DFT results

PdCN$_{2}$ (space group P6$_{3}$/mmc, #194) was studied in DFT (LDA) (remark: doubtful: a missing or small moment may come from starting with too little spin, or none), where its electronic density of states near the Fermi level (within about 0.4 eV) equals 0.333 states/eV per atom.

Ru$_{3}$AgNi$_{2}$Pt$_{2}$ (space group I4mm, #107) was studied in DFT (r2SCAN), where its electronic density of states near the Fermi level (within about 0.4 eV) equals 1.490 states/eV per atom.